Computed values

Formula; Space group; Functional; Remark; Result
manganese nickel palladium arsenide Mn3Ni2PdAs3; I-4m2; r2SCAN meta-GGA; -; "largest local moment 3.89 Bohr magnetons; volume magnetization μ_0M 1.01 T; magnitude of the spin polarization at the Fermi level 60 %; magnetic energy difference ΔE = E_other − E_FM (lowest-energy other order) 49 meV per magnetic atom"
Fe2Co2RhIr3 intermetallic; R3m; r2SCAN meta-GGA; -; "largest local moment 3.31 Bohr magnetons; volume magnetization μ_0M 1.66 T; magnitude of the spin polarization at the Fermi level 67 %; magnetic energy difference ΔE = E_other − E_FM (lowest-energy other order) 37 meV per magnetic atom"
FeNi3C; Pm-3m; r2SCAN meta-GGA; -; "largest local moment 3.42 Bohr magnetons; volume magnetization μ_0M 1.02 T; magnitude of the spin polarization at the Fermi level 68 %; magnetic energy difference ΔE = E_other − E_FM (lowest-energy other order) 11.2 meV per magnetic atom"
Cr2AsO6; P42/mnm; r2SCAN meta-GGA; -; "largest local moment 2.10 Bohr magnetons; volume magnetization μ_0M 0.69 T; magnitude of the spin polarization at the Fermi level 100 %; magnetic energy difference ΔE = E_other − E_FM (lowest-energy other order) 17 meV per magnetic atom"
Cs4SrMnSe4; I222; GGA-PBE; -; "largest local moment 4.16 Bohr magnetons; volume magnetization μ_0M 0.00 T; magnetic energy difference ΔE = E_other − E_FM (lowest-energy other order) -2 meV per magnetic atom"
niobium tungsten oxide Nb3WO8; P1; r2SCAN meta-GGA; -; "largest local moment 0.13 Bohr magnetons; volume magnetization μ_0M 0.05 T; magnitude of the spin polarization at the Fermi level 30 %; magnetic energy difference ΔE = E_other − E_FM (lowest-energy other order) 4 meV per magnetic atom"
Fe2OCl4; Cmc21; PBE+U; -; "largest local moment 3.46 Bohr magnetons; volume magnetization μ_0M 0.00 T; magnetic energy difference ΔE = E_other − E_FM (lowest-energy other order) -234 meV per magnetic atom"
Cs2AgCrCl6; R-3m; r2SCAN+U; -; "largest local moment 2.82 Bohr magnetons; volume magnetization μ_0M 0.00 T; magnetic energy difference ΔE = E_other − E_FM (lowest-energy other order) -1 meV per magnetic atom"
LiNiF4; Cmm2; r2SCAN+U; -; "largest local moment 2.22 Bohr magnetons; volume magnetization μ_0M 0.32 T"
potassium platinum fluoride KPtF6; R-3; r2SCAN meta-GGA; the magnetic order is undecided; "largest local moment 0.36 Bohr magnetons; volume magnetization μ_0M 0.10 T; magnitude of the spin polarization at the Fermi level 100 %; magnetic energy difference ΔE = E_other − E_FM (lowest-energy other order) 2 meV per magnetic atom"
Li2MnSi; P4/nmm; r2SCAN meta-GGA; -; "largest local moment 3.72 Bohr magnetons; volume magnetization μ_0M 0.00 T; magnetic energy difference ΔE = E_other − E_FM (lowest-energy other order) -239.1 meV per magnetic atom"
strontium actinium osmium oxide Sr2AcOsO6; P21/c; r2SCAN meta-GGA; -; "largest local moment 1.41 Bohr magnetons; volume magnetization μ_0M 0.00 T; magnetic energy difference ΔE = E_other − E_FM (lowest-energy other order) -21 meV per magnetic atom"
orthorhombic CeTaO4; -; r2SCAN meta-GGA; -; "largest local moment 0.94 Bohr magnetons; volume magnetization μ_0M 0.14 T; magnetic energy difference ΔE = E_other − E_FM (lowest-energy other order) 1 meV per magnetic atom"
K13Fe4O17; I-4; r2SCAN+U; -; "largest local moment 2.32 Bohr magnetons; volume magnetization μ_0M 0.24 T; magnetic energy difference ΔE = E_other − E_FM (lowest-energy other order) 2 meV per magnetic atom"
Fe2RhAu2 intermetallic; I4/mmm; r2SCAN meta-GGA; -; "largest local moment 3.37 Bohr magnetons; volume magnetization μ_0M 0.00 T; magnitude of the spin polarization at the Fermi level 0.0 %; magnetic energy difference ΔE = E_other − E_FM (lowest-energy other order) -29 meV per magnetic atom"
strontium calcium vanadium oxide SrCaVO4; P4/nmm; r2SCAN+U; -; "largest local moment 0.75 Bohr magnetons; volume magnetization μ_0M 0.00 T; magnetic energy difference ΔE = E_other − E_FM (lowest-energy other order) -70.7 meV per magnetic atom"